First-principles data

Q: What does DFT (r2SCAN) give for O located at the Σ7 (321)[-111] symmetrical tilt grain boundary in body-centred cubic W (most stable site, solute coverage of 1 atom per 0.94 nm²)?
A: The nearest W neighbor distance of the O solute is 2.02 Å, the Bader charge on the O solute atom is -1.27 e and the Voronoi polyhedral volume of the O solute atom is 13.0 Å3.